## VMnZn [Ama2]
PET-OMat-S (machine-learned potential) results
lowest optical phonon at the zone centre (negative if imaginary): 53.40 cm⁻¹